r²SCAN run on Zr7Ba2O16 in P-31c, trigonal, He interstitial finished: change of the cell's net moment with one He atom added = 0.00 μB
MS2 run on AgPt7Y6 in R-3, rhombohedral, He interstitial finished: change of the cell's net moment with one He atom added = 0.00 μB
r²SCAN run on HfC2N4 in P4_2/mnm, tetragonal, He interstitial finished: change of the cell's net moment with one He atom added = 0.00 μB
r²SCAN run on ScWN3 in I4/m, interstitial He finished: change of the cell's net moment with one He atom added = 0.00 μB
r²SCAN run on IrHfSc2 in Cmcm, orthorhombic, He interstitial finished: change of the cell's net moment with one He atom added = 0.00 μB
r²SCAN run on Al3PdTa2 in P6_3/mmc, hexagonal, He interstitial finished: change of the cell's net moment with one He atom added = 0.00 μB
r²SCAN run on Ta5P4 in I4/m, tetragonal, He interstitial finished: change of the cell's net moment with one He atom added = 0.00 μB
r²SCAN run on NaPd3Si2 in Imm2, interstitial He finished: change of the cell's net moment with one He atom added = 0.00 μB
r²SCAN run on HfAs2O7 in P2_1, monoclinic, He interstitial finished: change of the cell's net moment with one He atom added = 0.00 μB
r²SCAN run on Lu5Pd4Pt5ZnSn4 in I-4, interstitial He finished: change of the cell's net moment with one He atom added = 0.00 μB
r²SCAN run on Hf2Cu2Ga3 in Cmcm, interstitial He finished: change of the cell's net moment with one He atom added = 0.00 μB
r²SCAN run on Pd3Ca2O8 in R-3m, rhombohedral, He interstitial finished: change of the cell's net moment with one He atom added = 0.00 μB
r²SCAN run on Tc4ScGe2 in P4_2/mnm, tetragonal, He interstitial finished: change of the cell's net moment with one He atom added = 0.00 μB
r²SCAN run on NaMgPd3Pt3AlSi3 in Cm, interstitial He finished: change of the cell's net moment with one He atom added = 0.00 μB
r²SCAN run on MgTa2O6 in R3, interstitial He finished: change of the cell's net moment with one He atom added = 0.00 μB
r²SCAN run on AlNaSiO4 in I-4, tetragonal, He interstitial finished: change of the cell's net moment with one He atom added = 0.00 μB
r²SCAN run on Hf2Ti6N8Te in Cmmm, interstitial He finished: change of the cell's net moment with one He atom added = 0.00 μB
r²SCAN run on Al5PtTi in P4/mmm, tetragonal, He interstitial finished: change of the cell's net moment with one He atom added = 0.00 μB